Calculations on boron at the Σ5 (001) twist grain boundary in face-centered cubic copper (most favorable interstitial site, 1 solute per 0.64 nm² of boundary) with r2SCAN meta-GGA (remark: this method missed its lab check) yield a segregation energy from an interstitial site in bulk Cu (negative if bound) of -1.58 eV.